Formula & System & Theory & Remark & Result \\
\hline
gas-phase dissociative electron attachment e⁻ + BHMeCl → BHMe⁻ + Cl & - & r2SCAN-D4//ωB97X-D3(BJ) & not checked against measurements & 0 K thermochemical limit for the reaction 5.42 eV \\
α-cristobalite SiO$_2$(101) slab with single (Q3) silanols at a coverage of 4.9 nm⁻² & surface O atom (bonded to Si; accepting an H bond from N, accepting 2 H bonds from O; 0.3 Å below the adsorbate-free surface's top heavy atom) beside reacted N,N'-dimethylacetamidine (turned into C4H11N2 (with H from the slab, with no bond to the surface)), surface concentration Γ = 0.61 nm⁻² & HSE06 ΔSCF on r2SCAN+rVV10 geometries & its lab check passed, but had no case like this; other products may be lower & O 1s binding energy (referenced to the vacuum level of the adsorbate-free surface, calibrated to one measured line) 535.43 eV; O 1s CLS relative to the substrate component -2.52 eV \\
Br⁻ + Ni(NH$_2$)⁺ ion-pair channel of gas-phase NiBr(NH$_2$) under electron impact & - & B2GP-PLYP-D3(BJ)//ωB97X-D3(BJ) & not checked against measurements & 0 K thermochemical limit for the reaction 7.51 eV \\
adsorbate layer of OH on CoSi$_2$(111) with Si termination & lateral cell area: 1.12 nm² & r2SCAN+rVV10//rev-vdW-DF2 & not checked against measurements; the surface itself rearranges; lies above a mixture of thinner and denser layers in rev-vdW-DF2; the thin slab's top layer has slid & mean energy of formation per adsorbate from H$_2$O(g) and H$_2$(g) at 5.4 per nm² -1.15 eV; mean energy of formation per adsorbate from H$_2$O(g) and H$_2$(g) at 8.1 per nm² -1.21 eV; mean energy of formation per adsorbate from H$_2$O(g) and H$_2$(g) at 9.9 per nm² -1.14 eV \\